{"formula": "B2 MgAg", "sg": "Pm-3m", "case": "(110) surface, 13.9 Å film", "xc": "LDA", "remark": "doubtful: it includes the strain energy of another functional's geometry", "specific surface energy [J/m^2]": 1.08}
{"formula": "Pt2GaSb(100) surface", "sg": "Pmn2_1", "case": "5.7 Å thick", "xc": "WC", "remark": "doubtful: it includes the strain energy of another functional's geometry", "specific surface energy [J/m^2]": 1.34}
{"formula": "stumpflite (PtSb)", "case": "(10-10) facet, 3.7 Å thick", "xc": "WC", "remark": "doubtful: it includes the strain energy of another functional's geometry", "specific surface energy [J/m^2]": 0.91}
{"formula": "V2C", "sg": "P-3m1", "case": "(10-10) surface, 7.5 Å film", "xc": "PBE", "remark": "doubtful: it includes the strain energy of another functional's geometry", "specific surface energy [J/m^2]": 3.44}
{"formula": "Mn2NiAu(110) surface", "sg": "P4/mmm", "case": "6.3 Å thick", "xc": "PBE", "specific surface energy [J/m^2]": 1.31}
{"formula": "MgCdTe2(11-20) surface", "sg": "P3m1", "case": "6.8 Å thick", "xc": "LDA", "specific surface energy [J/m^2]": 0.38}
{"formula": "MnCo3(110) surface", "sg": "P4/mmm", "case": "5.9 Å thick", "xc": "PBEsol", "specific surface energy [J/m^2]": 2.61}
{"formula": "M-type lutetium orthotantalate(010) surface", "sg": "C2/c", "case": "5.4 Å thick", "xc": "SevenNet-l3i5 (machine-learned potential)", "specific surface energy [J/m^2]": 1.27}
{"formula": "Ba2PdO3(010) surface", "sg": "Immm", "case": "4.1 Å thick", "xc": "r²SCAN+rVV10", "remark": "doubtful: it includes the strain energy of another functional's geometry", "specific surface energy [J/m^2]": 0.96}
{"formula": "rock-salt hafnium(IV) carbide(001) surface", "case": "9.3 Å thick", "xc": "PET-OMat-S (machine-learned potential)", "specific surface energy [J/m^2]": 1.74, "expt.": "HfC (phase not stated): mean surface energy 1.825 J/m² (1773 K, multiphase equilibrium)"}
{"formula": "Mg4PBr5(10-10) surface", "sg": "P-62m", "case": "20.4 Å thick", "xc": "r²SCAN+rVV10", "remark": "doubtful: it includes the strain energy of another functional's geometry", "specific surface energy [J/m^2]": 0.21}
{"formula": "GeSiO4(110) surface", "sg": "C222_1", "case": "5.1 Å thick", "xc": "PBE", "specific surface energy [J/m^2]": 0.54}